AgAuIn2Te8 (P-1); HSE (remark: doubtful: the cell and its end members may not have kept one structure); ΔE_mix vs. C2/m AuInTe4 and C2/m AgInTe4: -1.054 meV atom⁻¹